DFT results

compound	symmetry	system	functional	remark	result
4H polytype SiC(11$\bar{2}$0), adsorbed I coverage 7.5 nm⁻² on the initially clean surface	-	A = 1.07 nm² per surface cell	r2SCAN+rVV10	from a provisional projection	avg. ICOHP (C–Si back bonds, intact), before modification, surface C binding 1 added I -8.53 eV; average C-Si back-bond ICOHP after surface modification (unbroken bonds, surface C with 1 added I) -7.13 eV
ferroelectric orthorhombic hafnium oxide	-	zirconium–zirconium complex (Zr$_{Hf}$–Zr$_{Hf}$), charge -1, spin 1/2, about C1 symmetry, nucleus: Zr with 7 O at 2.08 to 2.40 Å, part of the defect, 3.23 Å from the atom with the most spin	HSE06 hybrid DFT	hardly checked against measurements for such a metal; much of the isotropic part may be the PAW potential's error; the isotropic part is numerically unsure by about 3 MHz; the electron may be partly the host's own; the orbital term is left out, and may be large; the isotropic part lacks core polarization	zirconium-91 principal hyperfine coupling (smallest in magnitude) 27.8 MHz; intermediate-magnitude principal value of the ⁹¹Zr hyperfine tensor 48.8 MHz; largest-magnitude principal value of the ⁹¹Zr hyperfine tensor 60.3 MHz
layer of B adatoms on the (100) surface of Rh	-	lateral cell area: 1.16 nm²	rev-vdW-DF2	the surface itself rearranges; lies above a mixture of thinner and denser layers in rev-vdW-DF2	average formation energy per adsorbate at a coverage of 10.3 nm⁻², relative to gas-phase BH$_3$ and H$_2$ -1.96 eV
dissociation of adsorbed SiHCl$_3$ into adsorbed SiHCl$_2$ and Cl on F-covered, Si-terminated tetragonal WSi$_2$(112) (14.5 F nm⁻²)	-	lateral cell area: 1.24 nm²	RPBE//rev-vdW-DF2	the layer has a lower arrangement that the search missed; the surface itself rearranges; counts from the reactant's rearranged layer; the top may be too high, as its layer is in a higher form than the reactant's; may include a further rebuilding of the surface; only an estimate, as no saddle converged	transition-state energy referenced to the vapour-phase reactant 2.89 eV
atomic N on the ferromagnetic Ni(111) surface	-	2.1 N atoms/nm², most stable site	rev-vdW-DF2	-	lowest of three vibrational eigenfrequencies with only the N atom free to move 508 cm-1; intermediate frequency among the three frozen-host vibrational modes of the nitrogen atom 510 cm-1; N vib. freq. (fixed host, max. of 3 modes) 562 cm-1
clean aluminum (111) surface	-	ordered monolayer of the phosphonic acid C12H27O3P (R-PO(OH)2 → RPO3H* + ½ H2, R = dodecyl), 4.15 molecules per square nanometre, with 2 in the computational cell	rev-vdW-DF2	not checked against measurements; a thicker slab binds a little more weakly	reaction energy per molecule relative to the uncoated surface and gas-phase molecules (negative = favorable) -3.40 eV; ΔE$_{rxn}$ per unit area (vs uncoated surface + gas, negative if exothermic) -14.1 eV/nm²
bare Nb(110)	-	ordered monolayer of the amine C12H27N (R-NH2 → RNH2*, R = dodecyl)	rev-vdW-DF2	this kind of calculation missed its lab check	energetically most favorable coverage on a per-molecule basis (out of 3.72, 4.34 and 5.21) 3.72 molecules/nm²
β-silicon nitride	P6$_3$/m	phosphorus–phosphorus complex (P$_{Si}$–P$_{Si}$), net magnetization 0 μB (q = +2), 1 μB (q = +1)	r2SCAN meta-GGA	one charge is never the lowest (negative U); the pair isn't bound at some charges	mass-weighted atomic displacement between the relaxed +2 and +1 charge states 2.36 amu^½ Å; maximum atomic displacement between charge states +2 and +1 0.31 Å
amorphous In$_2$O$_3$	-	O atom (of those within 4 Å) whose 1s level changes most at interstitial H (charge -1)	LAK on r2SCAN geometries	such values missed their lab check; a learned potential made the glass; some sites aren't minima in HSE06; some sites include a lasting rearrangement of the glass; most sites probably have a lower form	site-averaged magnitude of C_Q for ¹⁷O (28 sites) 2.92 MHz; minimum magnitude of the ¹⁷O quadrupolar coupling constant C_Q over 28 sites 0.91 MHz; upper end of the range of ¹⁷O C_Q magnitudes across 28 sites 4.36 MHz; variability (1 SD) in the magnitude of the ¹⁷O QCC (C_Q) across 28 sites 0.97 MHz; mean abs(C_Q) of ¹⁷O over 10 sites coordinated by 3 In 3.84 MHz; mean abs(C_Q) of ¹⁷O over 18 sites coordinated by 4 In 2.42 MHz
the reaction Ir(cod)(Cp)* → Ir(cyclo[CCHCHCHCH])(cod)* + H* on Ir(211) precovered with 1.6 (Cp) per nm²	-	1.82 nm² cell, cod: 1,5-cyclooctadiene	optB88-vdW//rev-vdW-DF2	the same calculation in rev-vdW-DF2 missed its lab check on clean surfaces' barriers; the barrier may be far too high, as the path may not begin at the reactant's lowest pose; any barrier to entering the layer is left out	transition-state energy referenced to the vapour-phase reactant -2.10 eV
amorphous Ga-Zn oxide (Ga:Zn = 1:5)	-	O atom (bonded to 1 Ga and 2 Zn; 2.99 Å from the defect) at interstitial H (charge -1; as H on metal; nearest metals Zn at 1.7 Å, Zn at 1.8 Å, Zn at 2.9 Å, Zn at 3.0 Å and Ga at 3.1 Å)	r2SCAN meta-GGA	such values missed their lab check; a learned potential made the glass; usually not the lowest form at this charge	¹⁷O quadrupole coupling constant (C_Q) 4.57 MHz; asymmetry parameter η of the electric field gradient tensor 0.76
a-InGaZnO (In:Ga:Zn = 4:1:1)	-	O atom (bonded to 3 In and 1 Zn; 3.05 Å from the defect) at an O vacancy with one H 4.1 Å away (charge -1; as H on metal; the missing O was bonded to 3 In and 1 Ga; the metals nearest to the vacant site are In at 1.6 Å, In at 1.7 Å, In at 2.5 Å, In at 3.3 Å and In at 3.4 Å)	r2SCAN meta-GGA	such values missed their lab check; a learned potential made the glass; it may ionize in a larger cell; metals trap two of the electrons, and in HSE06 such forms are almost never as stable as charge +1	¹⁷O quadrupole coupling constant (C_Q) -2.40 MHz; asymmetry parameter η of the electric field gradient tensor 0.63